DFT results

- monoclinic HfO2 (space group P21/c), Li_{Hf}, net magnetization 0 μB (q = -1), 1 μB (q = -2), metastable geometry for q = -2: HSE (remark: one charge is never the lowest (negative U); one vibration describes it poorly; such values missed their lab check) effective phonon energy (charge -1, along the -1/-2 configuration coordinate) 94 meV, Huang Rhys factor (charge -2, from the geometry of charge -1) 110, effective phonon energy (charge -2, along the -1/-2 configuration coordinate) 35 meV